Simulation summary

α-cristobalite SiO2(101) with 4.9 single silanols per nm², band of the symmetric C-H stretch of CH3 bonded to Al (2 modes per cell) at the reacting site after the step O-SiMe3* + AlMe3 → O-AlMe2* + SiMe4 (earlier: SiMe3(NMe2) binds at O-H and loses NMe2 as HNMe2), 1.6 nm² cell by r2SCAN+rVV10 (remark: not checked against measurements; the product may have lower forms) => IR band intensity per simulation cell (electric field along the surface normal) 0.5 km/mol
otherwise H-covered Si(110), band of the Si-H stretch of SiH bonded to three Si (4 modes per cell) beside the reacting site before the step SnCl4(g) → SnCl3* + Cl* (at two bonded surface atoms (bare Si and bare Si)), 1.3 nm² cell by DFT (PBEsol) (remark: not checked against measurements) => IR band intensity per simulation cell (electric field along the surface normal) 31 km/mol